Computed values

At the optB86b-vdW level, La2TeI2 (R-3m, rhombohedral) shows a ΔE_f of -1.52 eV per atom.
At the DFT (r2SCAN) level, ordered SrZr0.75Ti0.25O3 (P4/mmm, tetragonal) shows a ΔE_f of -3.50 eV per atom.
At the rev-vdW-DF2 level, SrSbO2Cl (Cmcm, orthorhombic) shows a ΔE_f of -2.26 eV per atom.
According to hybrid DFT (HSE06), K2BaSnTe4 (I-42m) has a ΔE_f of -1.10 eV per atom.